Crystal; Case; Method; Ta self-force constant along the softest principal axis [eV/Å²]; Intermediate principal on-site spring constant k_mid of tantalum [eV/Å²]; Maximum principal value of the onsite force-constant tensor Φii of the tantalum atom [eV/Å²]
4H-CSi; point defect Ta_C, 4H, C k site, +3 charge state, off-center Ta, resembling a vacancy–interstitial pair; DFT (r2SCAN); 26.5; 39.9; 40.2